{"compound": "Bi₃Sb₅O₄S₈", "space_group": "Imm2", "method": "HSE12", "remark": "doubtful: it includes the strain energy of another functional's geometry", "ΔH_mix relative to Bi₂OS₂ (P4/nmm) and Sb₂OS₂ (P4/nmm) [meV atom⁻¹]": -14.02}